Task: estimate the PET-OMAD-S (machine-learned potential) result for Al₂Pd₃ (#69).
Answer: E_f -0.85 eV atom⁻¹

Q: What does PBE give for TiReS₃Te (#156) (remark: doubtful: it includes the strain energy of another functional's geometry)?
A: The E_f is -0.59 eV atom⁻¹.

Task: estimate the PBEsol result for AuPb₄ (#68) (started as Aea2).
Answer: E_f -0.03 eV atom⁻¹

Task: estimate the PBEsol result for Fe7Co4Ni3 (Pm).
Answer: E_f 0.02 eV atom⁻¹

Q: What does PBE give for HfCoSi₄ (#38)?
A: The E_f is -0.26 eV atom⁻¹.

Q: What does PBE give for Ga₂AlAs₃ (#20)?
A: The E_f is -0.39 eV atom⁻¹.

Task: estimate the PET-OMat-S (machine-learned potential) result for YSc6AlN8 (C2/m).
Answer: E_f -1.78 eV atom⁻¹

Q: What does SCAN give for W₃Cu (#10) (remark: doubtful: it includes the strain energy of another functional's geometry)?
A: The E_f is 0.33 eV atom⁻¹.

Q: What does r2SCAN give for RbAgF₃ (#221) (started as Pm-3m)?
A: The E_f is -2.07 eV atom⁻¹.

Q: What does PBE give for Sr2HfNbO6 (P4/mmm) (remark: doubtful: it includes the strain energy of another functional's geometry)?
A: The E_f is -3.10 eV atom⁻¹.

Q: What does PW91 give for LuRe2SiC (Cmcm) (remark: doubtful: it includes the strain energy of another functional's geometry)?
A: The E_f is -0.46 eV atom⁻¹.

Q: What does SevenNet-0 (machine-learned potential) give for Rb2YAuCl6 (Fm-3m)?
A: The E_f is -1.76 eV atom⁻¹.